Relaxed structures from a DFT study of the gas-phase reaction Hf(MeCp)2(CH3)2 + cyclo[CH2SiH2CH2SiH2] → Hf(CH2SiH2CH2SiH2(cyclo[CHCHCHCHC(CH3)]))(MeCp)(CH3)2; second reactant: a molecular model of a carbosilane ring of two Si, surface modeled: a low-k organosilicate

They can include metastable forms and fragments. Learned potentials proposed many of the starting structures.

A free molecule (16 C, 28 H, 1 Hf and 2 Si atoms, singlet), relaxed in ωB97X-D3(BJ):
47
pbc="F F F"
Hf 0.228 -1.979 -1.21
C -0.737 -2.442 0.741
H -0.126 -3.144 1.335
H -1.644 -2.991 0.414
Si -1.244 -0.992 1.761
H -2.263 -1.322 2.804
H -0.064 -0.449 2.499
C -1.953 0.386 0.712
H -1.203 0.737 -0.014
H -2.809 0.003 0.134
Si -2.479 1.849 1.734
H -2.13 1.652 3.17
H -3.948 2.074 1.666
C -1.608 3.436 1.151
H -1.946 4.237 1.828
C -1.956 3.611 -0.291
H -2.959 3.833 -0.658
C -0.845 3.387 -1.038
H -0.794 3.399 -2.13
C 0.285 3.133 -0.149
H 1.31 2.938 -0.472
C -0.131 3.188 1.146
C 0.696 3 2.383
H 0.612 3.87 3.056
H 1.758 2.869 2.127
H 0.372 2.117 2.959
C -1.332 -1.077 -2.525
H -1.047 -1.218 -3.585
H -2.278 -1.634 -2.374
H -1.556 -0.006 -2.386
C 0.509 -4.005 -2.09
H 0.97 -3.996 -3.094
H -0.491 -4.47 -2.192
H 1.115 -4.677 -1.456
C 2.746 -2.038 1.252
H 3.759 -1.736 1.565
H 2.046 -1.744 2.046
H 2.737 -3.135 1.17
C 2.384 -1.387 -0.055
C 1.659 -0.177 -0.221
H 1.25 0.433 0.585
C 1.558 0.105 -1.61
H 1.044 0.955 -2.056
C 2.216 -0.935 -2.308
H 2.292 -1.032 -3.392
C 2.723 -1.855 -1.353
H 3.273 -2.77 -1.575
